Compound & Symmetry & System & Theory & Remark & Result \\
\hline
MoRu & P-6m2 & +1.6% biaxial strain in the (0001) plane & DFT-PBEsol & - & volume 14.6 Å^3/atom \\
IrCoCuAl intermetallic & F-43m & - & PET-OMat-S (machine-learned potential) & - & ΔH_f -0.27 eV per atom \\
GeSiO4 & P63 & pressurized to 9 GPa & DFT-PBEsol & - & volume 14.2 Å^3/atom \\
YScO3 (yttrium scandium oxide) & P2/m & +1% biaxial (001) strain at constant perpendicular cell length & PET-OMAD-S+D3(BJ) (machine-learned potential) & - & elastic strain energy 2.438 meV per atom; mean biaxial stress (tension positive) 3.225 GPa \\
GaIn3Te2Se2 & P3m1 & +1.6% (0001) biaxial strain & rev-vdW-DF2 & - & elastic strain energy 3.265 meV per atom; mean biaxial stress (tension positive) 1.007 GPa \\
Al2Ga2N3As & Pm & under uniaxial strain of +2% in the [100] direction & DFT-PBEsol & - & a 5.588 Å; unit-cell parameter b 3.323 Å; lattice parameter c 5.823 Å; ρ_calc 4.767 g/cm3; avg. NN distance r_NN 1.989 Å; shortest bond length from Al to its first coordination sphere 1.851 Å \\
Na2TaNbO6 (sodium tantalum niobium oxide) & P4/mmm & +1.12% [001]/[100] shear strain & DFT-PBE & - & elastic strain energy 0.371 meV per atom; τ 0.855 GPa \\
TiFeTe4 (titanium iron telluride) & P2/m & -2% (100) biaxial strain & rVV10 & - & calculated E_gap 0.00 eV \\
Al3B3N4P2 & Amm2 & - & PBE+D3(BJ) & - & a 6.281 Å; unit-cell parameter b 3.057 Å; lattice parameter c 16.19 Å; ρ_calc 2.471 g/cm3; avg. NN distance r_NN 1.620 Å \\
FeCoPtNi intermetallic & Pmmm & - & DFT-PBEsol & - & maximum distance from Fe to its first-shell neighbors 2.585 Å \\
ZrHfO4 (zirconium hafnium oxide) & P-4m2 & under uniaxial strain of +2.4% in the [110] direction & DFT-PBE & - & elastic strain energy 7.861 meV per atom; uniaxial stress (+ tensile, − compressive) 9.510 GPa \\
NaO & Immm & -3.6% biaxial strain in the (010) plane, other dimensions held & r2SCAN+D3(BJ) & - & effective mass of electrons 0.74 m_e \\
In2AlSb3 & P3m1 & - & PET-MAD-S 1.6 (machine-learned potential) & - & volume 33.1 Å^3/atom \\
Ga4Al3P7 (gallium aluminum phosphide) & R3m & - & DFT (LDA) & - & hole conductivity effective mass (directional harmonic mean) 0.264 m_e \\
Ta2Co intermetallic & I4/mcm & +2% biaxial (001) strain at constant perpendicular cell length & DFT-PBE & doubtful & elastic strain energy 19.22 meV per atom \\
Gd5Fe4Ni2In11 intermetallic & Cmmm & - & PBE+U & - & volume 21.5 Å^3/atom \\